| compound | system | method | remark | result |
|---|---|---|---|---|
| a-In–Ga–Zn–O with cation ratio In:Ga:Zn = 2:1:3 | Zn atom (bonded to 4 O; 3.91 Å from the defect) at interstitial H (charge -1; as H on metal; nearest metals Zn at 1.7 Å, Zn at 1.9 Å, Zn at 2.5 Å, Zn at 2.8 Å and Zn at 3.1 Å) | LAK on r2SCAN geometries | such values missed their lab check; a learned potential made the glass; usually not the lowest form at this charge; includes a lasting rearrangement of the glass | zinc-67 quadrupolar coupling C_Q 20.2 MHz |
| a-In–Ga–Zn–O with cation ratio In:Ga:Zn = 3:1:2 | Zn atom (bonded to 4 O; 2.83 Å from the defect) at an O vacancy with one H 3.6 Å away (charge -1; as H on metal; the missing O was bonded to 3 In and 1 Ga; the metals nearest to the vacant site are Zn at 1.5 Å, Ga at 1.6 Å, In at 2.5 Å, Zn at 2.8 Å and Zn at 3.5 Å) | r2SCAN | such values missed their lab check; a learned potential made the glass; it may ionize in a larger cell; metals trap two of the electrons, and in HSE06 such forms are almost never as stable as charge +1 | zinc-67 quadrupolar coupling C_Q 14.3 MHz; asymmetry η_Q of the quadrupole coupling tensor 0.17 |